DFT results

V_O containing one H in amorphous In_2Ga_1Zn_1O_x, defect of charge -1, H–Zn/In/In bond distances 1.73/1.95/2.28 Å, distance from H to the closest O atom 2.87 Å; r2SCAN (remark: a learned potential made the glass; this method's wavenumbers just missed their lab check); highest harmonic vibrational frequency of H: 1338 cm⁻¹; Bader charge of H: -0.49 e
Ne–Cs pair (neutral atoms, isolated), head-on approach along the lowest potential curve found, at the stated c.m. energy; scalar-relativistic r2SCAN (remark: not checked against measurements); turning-point distance for a collision energy of 1 eV: 2.278 Å; turning-point distance for a collision energy of 3 eV: 1.980 Å; turning-point distance for a collision energy of 10 eV: 1.631 Å; turning-point distance for a collision energy of 30 eV: 1.297 Å; turning-point distance for a collision energy of 100 eV: 0.988 Å; turning-point distance for a collision energy of 300 eV: 0.754 Å
TiN(001)/a-HfO2/TiN(001) stack with 5.2 extra O atoms per nm², N vacancy (in the electrode's outer plane; nearest its centre are O at 0.1 Å, Ti at 2.2 Å and Ti at 2.2 Å) in a stack; PBEsol on r2SCAN geometries (remark: atoms' shifts narrowly missed their lab check; one small model of the interface; the stack has a lower, rebuilt form; atoms move off their sites); defect-induced initial-state ΔEB(O 1s) for one atom at a distance of 0.1 Å from the defect center: 1.23 eV; initial-state Ti 2p binding-energy shift caused by the defect (one atom 2.2 Å from the defect's centre, the 4th highest in value of 4 sorts there): -0.15 eV; change in Ti 2p binding energy on introducing the defect (initial-state model, single-atom value, 3rd highest among 4 kinds of site 2.2 Å from the defect centre): 0.00 eV; defect-induced Ti 2p core-level binding energy shift (initial-state approximation, single atom at 2.2 Å from the defect centre, 2nd highest in value of 4 groups there): 0.14 eV; defect-induced Ti 2p BE shift without final-state effects (one atom 2.2 Å from the defect center, maximum signed value of the 4 site types there): 0.43 eV; defect-induced initial-state ΔEB(Ti 2p) for one atom at a distance of 2.3 Å from the defect center: 0.14 eV
the gas-phase reaction BMe2I → BMe2 + I; a collision-limit estimate on CCSD(T)//PBE0-D3(BJ) (remark: not checked against measurements); log₁₀ of the upper-bound high-pressure-limit rate coefficient in s⁻¹ at 200 °C: -22.9; log₁₀ of the upper-bound high-pressure-limit rate coefficient in s⁻¹ at 300 °C: -16.0; log₁₀ of the upper-bound high-pressure-limit rate coefficient in s⁻¹ at 400 °C: -11.1
hydroxylated (101) surface of α-cristobalite SiO2, 4.9 OH nm⁻², all single silanols, reaction O-WF5* + NH3 → O-WF4(NH2)* + HF (co-reactant's ligand exchange; following O-H* + WF6 → O-WF5* + HF; the grafted W is bonded to one O of the surface), in-plane supercell area 1.63 nm²; r2SCAN+rVV10 (remark: not checked against measurements; other bonds change too); E_rxn (separated products vs. separated reactants): 0.52 eV
transition state of the gas-phase reaction Mo(CO)5 + B(OH)(OSiH3)2 → MoH(OB(OSiH3)2)(CO)5, singlet path; second reactant: a molecular model of boron's hydroxyl; surface modeled: silica; ωB97X-D3(BJ); abs(ν_imag): 1234 cm⁻¹; additional inter-reactant C–H bond distance: 1.68 Å; MBO of the extra C–H bond between the two reactants: 0.21; Hirshfeld charge of the first reactant fragment: 0.26 e
Cl_i in a-In-Ga-Zn-O (In:Ga:Zn = 1:1:4), where at charge -1 it settles as chloride, Cl forming 2.31 Å and 2.71 Å bonds to Zn, Fermi level at the bottom of the conduction band, ½Cl2 as the reference state; HSE06 (relaxed in HSE06) (remark: a learned potential made the glass; not checked against measurements; one site in one model); E^f (q = -1): -1.37 eV
amorphous Al2O3 surface bearing 7.2 OH groups per nm², MoCl5 adsorbed on a full inhibitor layer of CF3COOH (bound by CF3COOH + OH* → C2O2F3* + H2O; 3.6 per nm²), 1.11 nm² surface unit cell, gas-phase pressure of 10 Pa; transition-state theory on rev-vdW-DF2//r2SCAN+rVV10 (remark: not checked against measurements; one patch of a glass that a learned potential made; the slab has a lower form; with estimated vibrations); log10 of the equilibrium site occupancy (fraction of sites) by the intact molecule at 400 °C, neglecting reactions: -11.8
bixbyite In2O3, vacancy–La complex (V(In)–La(In)), at the global minimum of its migration energy profile; HSE06 (remark: a rival form or path lies close; not checked against measurements); Ω_rel for q = -3 with EF at the valence-band maximum: 21.2 Å³; defect relaxation volume in charge state -3 at EF = E_CBM: 3.4 Å³
pristine α-Fe2O3(01-12), 1.35 nm² slab cell; HSE06-D3(BJ)//r2SCAN+rVV10; HOMO level of the slab relative to vacuum: -6.78 eV; lowest empty electronic level of the slab, measured from vacuum: -3.55 eV
the reaction Ta(CH3)(NH)Cl2* + H* → Ta(NH)Cl2* + CH4* on N-terminated ε-TaN(10-11); r2SCAN+rVV10//rev-vdW-DF2 (remark: the same calculation in rev-vdW-DF2 missed its lab check; the barrier may be far too high, as the path may not begin at the reactant's lowest pose); Ea relative to separately adsorbed reactants: 1.57 eV
gaseous SiH(NHMe)⁺, doublet, cation of: hydrido(methylamido)silicon; ωB97X-D3(BJ); center-to-ligand Si-H separation: 1.490 Å; internuclear separation R(Si–N): 1.639 Å; bond angle ∠(H–Si–N): 116 deg